Ta_{Ti} in LiNbO3-type magnesium titanate (substitution level 1/8) was studied in r²SCAN, where its ΔE_sub equals 1.64 eV.
Co_{Fe} in monoclinic Zr3FeSi3 (space group C2/m, No. 12) (substitution level 1/6) was studied in r²SCAN, where its ΔE_sub equals -0.55 eV.
Neutral V_{O} in orthorhombic lithium manganese(III) oxide (space group Fddd, No. 70) (vs. pure elements, 32 atoms/cell) was studied in GGA-PBEsol, where its defect formation enthalpy ΔH_f equals 4.12 eV.
the trigonal Sc2Ni6Si(0001) surface (space group P-3m1, No. 164) (film 21.2 angstroms in thickness) was studied in r²SCAN, where its E_vac − E_F equals 4.60 eV.
tetragonal Hf2Pd3Ag (space group P4mm, No. 99) was studied in GGA-PBEsol, where its E_f equals -0.67 eV/atom.
Within r2SCAN+D4, the tetragonal Sr4CaO5(110) surface (space group I4/m, No. 87) (film 22.6 angstroms in thickness) is found to have a surface energy γ of 1.09 J/m².
Neutral S_{Se} (site 2 of 4) in monoclinic Mg3Cd3S2Se4 (space group Cm, No. 8) (36-atom host supercell) was studied in HSE, where its calculated largest gap near E_F equals 2.691 eV and its calculated HOMO-LUMO gap equals 2.691 eV.
Within r²SCAN, a neutral Ta-on-V antisite in Ta2VRu5 (space group Pbam) (32-atom cell) is found to have a mean density of states in a window of roughly ±0.4 eV centred on E_F of 0.487 states/eV per atom.
Ta11TiAl3C9 (space group Cm) (far pair) was studied in HSE (remark: doubtful: it includes the strain energy of another functional's geometry), where its pair interaction energy E_int (negative values indicate attraction) equals 0.225 eV.
tetragonal Y2CdMgAs2O2 (space group P-4m2, No. 115) was studied in r2SCAN+D3(BJ)-ATM, where its electron effective mass m* equals 1.25 m_e.
tetragonal BaAg2InSe4 (space group I-42m, No. 121) was studied in GGA-PBEsol, where its c33 equals 49.54 GPa, its c44 equals 13.78 GPa, its Poisson's ratio ν_H in the Hill approximation equals 0.335, its isotropic aggregate V_P equals 3.380 km s⁻¹, its v_t (polycrystal) equals 1.685 km s⁻¹ and its Debye temperature from elastic wave velocities equals 189.3 K.
Within r2SCAN+rVV10, Ta_{In} in Bi2Te3-type indium(III) telluride (doped with 7.14% tantalum) is found to have a mean density of states in a window of roughly ±0.4 eV centred on E_F of 0.220 states/eV per atom.
Within r²SCAN, Au_{Pt} in tetragonal SrPt2GaAl (space group I-4m2, No. 119) (substitution level 1/10) is found to have an a of 4.252 Å, a cell length c of 11.12 Å, a mean dopant–neighbour distance over the 5 closest atoms of 2.668 Å and a per-atom volume change ΔV/V_0 of 0.899 %.
the tetragonal ScPd2Cu(100) surface (space group I4/mmm, No. 139) (film 8.0 angstroms in thickness) was studied in r²SCAN, where its surface energy γ equals 1.73 J/m².
Within DD-PBE0, neutral In_{Al} (site 1 of 2) in tetragonal Y2In3Al3N8 (space group P-4, No. 81) (32-atom host supercell) is found to have a calculated largest gap near E_F of 2.220 eV and a calculated HOMO-LUMO gap of 2.220 eV.
Within AM05, a neutral Y vacancy in MgY3N (space group Pm-3m) (40-atom cell) is found to have a mean density of states in a window of roughly ±0.4 eV centred on E_F of 0.890 states/eV per atom.
Ba_{Sr} in rhombohedral LiSr3IrO6 (space group R-3c, No. 167) (substitution level 1/12) was studied in GGA-PBEsol, where its mean density of states in a window of roughly ±0.4 eV centred on E_F equals 0.399 states/eV per atom, its spin polarization near E_F equals -47.84 %, its total spin magnetic moment of the cell equals 7.975 Bohr magnetons and its largest atomic spin magnetic moment equals 0.896 Bohr magnetons.
Within GGA-PBEsol, the monoclinic silicon(110) surface (space group C2/m, No. 12) (10.8 Å thick hydrogen-passivated film) is found to have a surface energy referenced to the bulk and molecular H2 of 0.132 J/m².
the rhombohedral InGaNAs(11-20) surface (space group R3m, No. 160) (film 7.4 angstroms in thickness) was studied in r2SCAN+D3(BJ), where its valence band maximum below the vacuum level equals 5.01 eV.
Neutral Ni_{Au} in cubic Ni3AuC (space group Pm-3m, No. 221) (vs. pure elements, 35 atoms/cell) was studied in GAM (remark: doubtful: it includes the strain energy of another functional's geometry), where its defect formation enthalpy ΔH_f equals 0.10 eV.
S_{O} in cubic Ra2ScPtO6 (space group Fm-3m, No. 225) (substitution level 1/24) was studied in GGA-PBEsol, where its mean density of states in a window of roughly ±0.4 eV centred on E_F equals 0.537 states/eV per atom.
the tetragonal YbCr2Si2(100) surface (space group I4/mmm, No. 139) (film 5.6 angstroms in thickness) was studied in PBEsol+SOC (remark: doubtful), where its E_vac − E_F equals 4.02 eV.
Ir_{Co} in hexagonal Zr5CoSb3 (space group P63/mcm, No. 193) (substitution level 1/4) was studied in DFT-LDA (remark: doubtful: it includes the strain energy of another functional's geometry), where its ΔE_sub equals -0.49 eV.
Within PBEsol+DMFT, a (11-20)-cut slab of VTlF2 (thickness t ≈ 10 Å (ordered-cell indices), Ga substitution at the outermost Tl sites) is found to have a highest long-lived on-site d-electron moment in the paramagnetic (PM) phase of 2.986 Bohr magnetons and a max. instantaneous d moment of 3.016 Bohr magnetons.